Ir8In in I4/mmm / PBEsol / V/N 14.6 Å³ per atom